First-principles data

At the rev-vdW-DF2//r²SCAN+rVV10 level, the reaction SiH3CH3(g) → SiH2CH3* + H* (dissociative adsorption) at neighbouring atoms of two dimers in one row (bare Si and bare Si) on clean Si(001)-(2×1) (2.36 nm² supercell) (remark: not checked against measurements) shows an adsorption energy before reaction (negative if bound) of -0.55 eV.

At the r²SCAN+rVV10 level, the reaction O-Si(nPr)(OMe)2* + H2O → O-Si(nPr)(OH)(OMe)* + MeOH (co-reactant's ligand exchange; following O-H* + Si(nPr)(OMe)3 → O-Si(nPr)(OMe)2* + MeOH; the grafted Si is bonded to one O of the surface) on α-cristobalite SiO2(101) with 4.9 single silanols per nm² (1.63 nm² cell) (remark: not checked against measurements) shows an adsorption energy before reaction (negative if bound) of -0.75 eV, a reaction energy (from the separated reactants to the separated products) of 0.13 eV, a reaction energy (from the separated reactants to the separated products, at the best site found) of -0.04 eV, a reaction energy (from the separated reactants to the adsorbed products, before desorption) of -0.50 eV and a desorption energy of the gaseous product of 0.63 eV.